Simulation summary

Within ωB97M-V//ωB97X-D3(BJ), gaseous PtI (name: platinum monoiodide) is found to have an energy of the optimised anion relative to the vertically formed anion of 0.00 eV.
gaseous Co(MeCp)H (name: hydrido(methylcyclopentadienyl)cobalt) was studied in ωB97M-V//ωB97X-D3(BJ), where its energy of the optimised anion relative to the vertically formed anion equals -0.12 eV.
Within ωB97M-V//ωB97X-D3(BJ), gaseous CoCp(C2H4) (name: (cyclopentadienyl)(ethylene)cobalt) (remark: spin-contaminated) is found to have an energy of the optimised anion relative to the vertically formed anion of -0.29 eV.
gaseous TaS (name: tantalum monosulfide) was studied in ωB97M-V//ωB97X-D3(BJ) (remark: a ground state's spin is unsure; spin-contaminated), where its energy of the optimised anion relative to the vertically formed anion equals -0.09 eV.
Within ωB97M-V//ωB97X-D3(BJ), gaseous Ir(C2H4)2 (name: bis(ethylene)iridium) is found to have an energy of the optimised anion relative to the vertically formed anion of 0.00 eV.
Within ωB97M-V//ωB97X-D3(BJ), gaseous Zr(MeCp) (name: (methylcyclopentadienyl)zirconium) (remark: a ground state's spin is unsure; spin-contaminated) is found to have an energy of the optimised anion relative to the vertically formed anion of -0.03 eV.
gaseous TeCl(NEtMe) (name: chloro(ethylmethylamido)tellurium) was studied in ωB97M-V//ωB97X-D3(BJ), where its energy of the optimised anion relative to the vertically formed anion equals -1.23 eV.
gaseous NiO2 (name: nickel dioxide) was studied in ωB97M-V//ωB97X-D3(BJ) (remark: a ground state's spin is unsure), where its energy of the optimised anion relative to the vertically formed anion equals -0.22 eV.
gaseous CoI (name: cobalt monoiodide) was studied in ωB97M-V//ωB97X-D3(BJ) (remark: a ground state's spin is unsure), where its energy of the optimised anion relative to the vertically formed anion equals -0.11 eV.
gaseous IrF3(NH2) (name: amidotrifluoroiridium) was studied in ωB97M-V//ωB97X-D3(BJ), where its energy of the optimised anion relative to the vertically formed anion equals -0.29 eV.
Within ωB97M-V//ωB97X-D3(BJ), gaseous Co(SiH3) (name: (silyl)cobalt) (remark: a ground state's spin is unsure) is found to have an energy of the optimised anion relative to the vertically formed anion of -0.05 eV.
gaseous ZnCl2(AsH3) (name: (arsine)dichlorozinc) was studied in ωB97M-V//ωB97X-D3(BJ), where its energy of the optimised anion relative to the vertically formed anion equals -0.83 eV.
Within ωB97M-V//ωB97X-D3(BJ), gaseous SnF4(OH2) (name: aquatetrafluorotin) is found to have a ΔE for relaxation of the anion from the neutral geometry to a weakly bound fragment complex of -1.48 eV.
gaseous Ni(dmamp) (name: (1-dimethylamino-2-methyl-2-propoxo)nickel) was studied in ωB97M-V//ωB97X-D3(BJ) (remark: a ground state's spin is unsure), where its energy of the optimised anion relative to the vertically formed anion equals -0.15 eV.
Within ωB97M-V//ωB97X-D3(BJ), gaseous SnCl4(py) (name: tetrachloro(pyridine)tin) is found to have an energy of the optimised anion relative to the vertically formed anion of -1.32 eV.
Within ωB97M-V//ωB97X-D3(BJ), gaseous NbMe2 (name: dimethylniobium) (remark: a ground state's spin is unsure) is found to have an energy of the optimised anion relative to the vertically formed anion of -0.05 eV.
gaseous RhH2Cl (name: chlorodihydridorhodium) was studied in ωB97M-V//ωB97X-D3(BJ) (remark: a species has a lower, rearranged form), where its energy of the optimised anion relative to the vertically formed anion equals -1.05 eV.
gaseous Rh(allyl) (name: (allyl)rhodium) was studied in ωB97M-V//ωB97X-D3(BJ) (remark: more diffuse functions might bind the anion more), where its energy of the optimised anion relative to the vertically formed anion equals 0.00 eV.
gaseous CdO (name: cadmium monoxide) was studied in ωB97M-V//ωB97X-D3(BJ) (remark: spin-contaminated; not a one-electron transition, so may not be a spectrum's first strong band; the neutral has a lower form), where its energy of the optimised anion relative to the vertically formed anion equals -0.01 eV.
gaseous GeCl2(NEtMe) (name: dichloro(ethylmethylamido)germanium) was studied in ωB97M-V//ωB97X-D3(BJ), where its energy of the optimised anion relative to the vertically formed anion equals -0.89 eV.
Within ωB97M-V//ωB97X-D3(BJ), gaseous CoOI2 (name: diiodooxocobalt) (remark: a ground state's spin is unsure; not a one-electron transition, so may not be a spectrum's first strong band) is found to have an energy of the optimised anion relative to the vertically formed anion of -1.08 eV.
Within ωB97M-V//ωB97X-D3(BJ), gaseous Mo(C2H4) (name: (ethylene)molybdenum) (remark: a ground state's spin is unsure; spin-contaminated) is found to have an energy of the optimised anion relative to the vertically formed anion of -0.01 eV.
Within ωB97M-V//ωB97X-D3(BJ), gaseous Fe(C4H6)(CO)2 (name: (butadiene)dicarbonyliron) (remark: a ground state's spin is unsure; spin-contaminated) is found to have an energy of the optimised anion relative to the vertically formed anion of -0.40 eV.
gaseous RuOF2 (name: difluorooxoruthenium) was studied in ωB97M-V//ωB97X-D3(BJ), where its energy of the optimised anion relative to the vertically formed anion equals -0.42 eV.
gaseous GaH (name: gallium monohydride) was studied in ωB97M-V//ωB97X-D3(BJ) (remark: more diffuse functions might bind the anion more), where its energy of the optimised anion relative to the vertically formed anion equals -0.01 eV.
gaseous iPrCp (name: isopropylcyclopentadienyl radical) was studied in ωB97M-V//ωB97X-D3(BJ), where its energy of the optimised anion relative to the vertically formed anion equals -0.19 eV.
Within ωB97M-V//ωB97X-D3(BJ), gaseous FeOF (name: fluorooxoiron) (remark: a ground state's spin is unsure) is found to have an energy of the optimised anion relative to the vertically formed anion of -0.07 eV.
Within ωB97M-V//ωB97X-D3(BJ), gaseous TiCl(NMe2) (name: chloro(dimethylamido)titanium) (remark: a ground state's spin is unsure) is found to have an energy of the optimised anion relative to the vertically formed anion of -0.13 eV.
Within ωB97M-V//ωB97X-D3(BJ), gaseous FeCp(OH) (name: (cyclopentadienyl)(hydroxo)iron) is found to have an energy of the optimised anion relative to the vertically formed anion of -0.09 eV.
Within ωB97M-V//ωB97X-D3(BJ), gaseous InCl2(NEtMe) (name: dichloro(ethylmethylamido)indium) is found to have an energy of the optimised anion relative to the vertically formed anion of -1.45 eV.
Within ωB97M-V//ωB97X-D3(BJ), gaseous NiH(acac) (name: (acetylacetonato)hydridonickel) is found to have an energy of the optimised anion relative to the vertically formed anion of -0.44 eV.
Within ωB97M-V//ωB97X-D3(BJ), gaseous FeF(CO)3 (name: tricarbonylfluoroiron) (remark: a ground state's spin is unsure; spin-contaminated) is found to have an energy of the optimised anion relative to the vertically formed anion of -0.57 eV.